Simulation summary

Task: estimate the MS-B86bl result for YPt3As (100) (space group I4mm) (4.0 Å film) (remark: doubtful).
Answer: density of states within about 0.2 eV of the Fermi level 0.606 states/eV per atom

Task: estimate the r²SCAN+SOC result for Nb3Au2 (110) (space group I4/mmm) (7.2 Å film).
Answer: density of states within about 0.2 eV of the Fermi level 0.776 states/eV per atom

Q: What does HSE give for Y3BiTe2 (space group C2/m)?
A: The density of states within about 0.2 eV of the Fermi level is 0.433 states/eV per atom.

Q: What does r²SCAN give for ScZrRuGa (110) (space group P4mm) (4.6 Å film) (remark: doubtful)?
A: The density of states within about 0.2 eV of the Fermi level is 0.909 states/eV per atom.

Task: estimate the LDA (VWN) result for CaY4Rh5 (space group P4/mmm).
Answer: density of states within about 0.2 eV of the Fermi level 0.466 states/eV per atom

Task: estimate the GGA-PBEsol result for ScCo2BSi (space group I4mm).
Answer: density of states within about 0.2 eV of the Fermi level 0.388 states/eV per atom

Task: estimate the HSE12s result for the (10-10) surface of Ca2Pd3Sb (space group P63/mmc) (14.5 Å film).
Answer: density of states within about 0.2 eV of the Fermi level 0.402 states/eV per atom

Task: estimate the r²SCAN result for NbRhAu (space group I4mm).
Answer: density of states within about 0.2 eV of the Fermi level 0.577 states/eV per atom and mean Fermi velocity 3.863 10⁵ m/s

Task: estimate the GGA-PBEsol result for Ti2NbGe2 (100) (space group P4/mbm) (10.2 Å film).
Answer: density of states within about 0.2 eV of the Fermi level 0.860 states/eV per atom

Task: estimate the GGA-PBEsol result for SrNiGeN (100) (space group P4/nmm) (3.8 Å film) (remark: doubtful).
Answer: density of states within about 0.2 eV of the Fermi level 0.422 states/eV per atom

Q: What does BEEF-vdW give for Ca3In3Sn2 (110) (space group Cmcm) (8.7 Å film)?
A: The density of states within about 0.2 eV of the Fermi level is 0.679 states/eV per atom.

Task: estimate the vdW-DF2 result for a 2D form of V2MoS6 (space group C2/m) (1 layer).
Answer: density of states within about 0.2 eV of the Fermi level 0.423 states/eV per atom

Task: estimate the r²SCAN result for a thin (10-11)-oriented layer of MgB2 (magnesium diboride) (about 11 Å thick, with Sc for the outermost Mg).
Answer: density of states within about 0.2 eV of the Fermi level 0.211 states/eV per atom

Task: estimate the HSE12s result for BaSrPtGe (11-20) (space group R3m) (4.4 Å film) (remark: doubtful).
Answer: density of states within about 0.2 eV of the Fermi level 0.831 states/eV per atom

Q: What does GGA-PBEsol give for Y2AgSe (110) (space group Cmcm) (11.7 Å film)?
A: The density of states within about 0.2 eV of the Fermi level is 0.737 states/eV per atom.

Q: What does r²SCAN give for a thin (110)-oriented layer of NiFe (about 10 Å thick ({110} on the underlying cubic axes))?
A: The density of states within about 0.2 eV of the Fermi level is 0.760 states/eV per atom, the spin polarisation near the Fermi level is -67.51 % and the largest spin moment on one atom is 3.274 μB.

Task: estimate the HSE result for AgAl (001) (space group P2_1/m) (19.9 Å film).
Answer: density of states within about 0.2 eV of the Fermi level 0.222 states/eV per atom

Q: What does HSE give for GdPt2Ge2 (100) (space group P4/nmm) (6.4 Å film)?
A: The density of states within about 0.2 eV of the Fermi level is 0.414 states/eV per atom and the largest spin moment on one atom is 7.184 μB.

Q: What does PBEsol+SOC give for LaFeSi3 (100) (space group I4mm) (4.1 Å film)?
A: The density of states within about 0.2 eV of the Fermi level is 0.845 states/eV per atom, the largest spin moment on one atom is 2.128 μB and the largest orbital moment on one atom, in size is 0.099 μB.

Q: What does r²SCAN give for Sc5BiSe4 (010) (space group Immm) (8.3 Å film)?
A: The density of states within about 0.2 eV of the Fermi level is 0.539 states/eV per atom.

Task: estimate the GGA-PBEsol result for Sc4Pd2AuIn (11-20) (space group R-3m) (11.8 Å film).
Answer: density of states within about 0.2 eV of the Fermi level 0.771 states/eV per atom

Task: estimate the HSE result for MnP-type zirconium monotelluride (110) (space group Pnma) (10.0 Å film).
Answer: density of states within about 0.2 eV of the Fermi level 0.410 states/eV per atom

Q: What does GGA-PBEsol give for Ni4CuSn (100) (space group C2/m) (11.5 Å film)?
A: The density of states within about 0.2 eV of the Fermi level is 1.118 states/eV per atom.

Q: What does GGA-PBEsol give for Ti2NbRh3 (110) (space group P4/mmm) (6.2 Å film)?
A: The density of states within about 0.2 eV of the Fermi level is 0.895 states/eV per atom.

Task: estimate the r²SCAN result for a thin (100)-oriented layer of Pt5Ag6 (about 9 Å thick ({211} on the underlying cubic axes), with Ni for the outermost Pt).
Answer: density of states within about 0.2 eV of the Fermi level 0.666 states/eV per atom, spin polarisation near the Fermi level -43.06 % and largest spin moment on one atom 0.960 μB

Q: What does r²SCAN give for Fe4Co3 (100) (space group I4/mmm) (7.0 Å film)?
A: The density of states within about 0.2 eV of the Fermi level is 0.649 states/eV per atom, the spin polarisation near the Fermi level is -55.84 % and the largest spin moment on one atom is 3.244 μB.

Task: estimate the WC result for ordered TaW0.5Mo0.5 (space group P4/mmm).
Answer: density of states within about 0.2 eV of the Fermi level 0.704 states/eV per atom and mean Fermi velocity 6.505 10⁵ m/s

Q: What does r²SCAN give for the (10-10) surface of V2W7 (space group P-3m1) (15.2 Å film)?
A: The density of states within about 0.2 eV of the Fermi level is 0.530 states/eV per atom.

Task: estimate the HSE result for the (110) surface of Heusler HfPd2Sn (space group Fm-3m) (11.5 Å film).
Answer: density of states within about 0.2 eV of the Fermi level 0.389 states/eV per atom

Q: What does HSE give for La2PtPd2 (001) (space group Immm) (8.0 Å film)?
A: The density of states within about 0.2 eV of the Fermi level is 0.593 states/eV per atom.

Task: estimate the LDA result for Ti3Se (100) (space group I-4) (10.1 Å film).
Answer: density of states within about 0.2 eV of the Fermi level 1.185 states/eV per atom

Task: estimate the GGA-PBEsol result for Y2BiTe (11-20) (space group R-3m) (8.7 Å film).
Answer: density of states within about 0.2 eV of the Fermi level 0.598 states/eV per atom